At the HSE06 on r2SCAN geometries level, an In atom (bonded to 5 O at 2.04 to 2.21 Å) in amorphous InGaZnO_x (In/Ga/Zn molar ratio 3/1/2) (defect-free, quenched sample 3) (remark: such values missed their lab check, which had only other elements; a learned potential made the glass; the sign means little, as η is near 1) shows a quadrupole coupling C_Q of ¹¹⁵In of -302 MHz. According to rev-vdW-DF2//r2SCAN+rVV10, initially bare Si0.5Ge0.5(100), with buckled dimers (p(2×2)), after adsorbing 8.2 F per nm² (1.23 nm² cell) (remark: a rebuilt layer, which a real surface needn't reach; one random arrangement of the alloy; r2SCAN+rVV10 missed its lab check on level shifts) has a shift of the vacuum level from the unmodified surface (against the potential deep in the slab) of 0.93 eV. At the DFT (r2SCAN) level, an In atom (bonded to 6 O; to 5 O without the defect; 3.32 Å from the defect) at interstitial H (charge +1; as a hydroxyl; nearest metals Zn at 2.3 Å, In at 2.6 Å, Ga at 2.7 Å, In at 2.7 Å and In at 2.9 Å) in amorphous InGaZnO_x (In/Ga/Zn molar ratio 4/1/1) (remark: such values missed their lab check, which had only other elements; a learned potential made the glass; includes a lasting rearrangement of the glass) shows a quadrupole coupling C_Q of ¹¹⁵In of 261 MHz and a field-gradient asymmetry η of 0.63. At the scalar-relativistic CCSD(T) level, an isolated system of one neutral zirconium atom and one neutral antimony atom (lowest electronic state found, classical scattering by the repulsive part of the potential, by centre-of-mass energy) (remark: not checked against measurements; less sure, as one determinant describes the pair poorly) shows a momentum-transfer cross section (at 100 eV) of 5.52 Å², a momentum-transfer cross section (at 300 eV) of 3.42 Å², a momentum-transfer cross section (at 1000 eV) of 1.88 Å² and a momentum-transfer cross section (at 3000 eV) of 1.01 Å². According to B2GP-PLYP-D3(BJ)//ωB97X-D3(BJ), gaseous GaH2(AsH3) (name: (arsine)dihydridogallium) (remark: not checked against measurements) has a vertical ionization energy of 6.76 eV, an adiabatic ionization energy of 5.88 eV, a vertical electron affinity of 0.50 eV, an adiabatic electron affinity of 1.02 eV and an anion vertical detachment energy of 1.41 eV. At the HSE06 (relaxed in HSE06) + transition-state theory with r2SCAN prefactors level, an intact H₂ molecule in the interstitial space of amorphous In–Ga–Zn oxide (In/Ga/Zn = 2/1/1) (mean over sites beside voids) (remark: a learned potential made the glass; not checked against measurements) shows a log10 of the lowest-barrier hop's rate per second (charge 0, H2 moves to another place, at 100 °C) of -0.7, a log10 of the lowest-barrier hop's rate per second (charge 0, H2 moves to another place, at 250 °C) of 3.2 and a log10 of the lowest-barrier hop's rate per second (charge 0, H2 moves to another place, at 400 °C) of 5.3. At the rev-vdW-DF2 level, WBr₃(a) → WBr₂(a) + Br(a) on the Si-terminated (112) face of the tetragonal polymorph of WSi₂ shows a W-Br distance in the transition state (breaking bond) of 3.07 Å, a magnitude of the transition state's imaginary frequency (rigid slab) of 47 cm-1, a net Bader charge on the adsorbate in the transition state of -1.19 e and a zero-point correction to the forward barrier of -0.01 eV. At the DFT (r2SCAN) level, aluminum-site germanium in AlSb (charge +1) shows an on-site force constant of Ge (in any direction) of 9.1 eV/Å².